trigonal Sn₃Zn₃Se₅Te (space group P3m1, no. 156); GGA-PBEsol; volume: 29.2 Å³/atom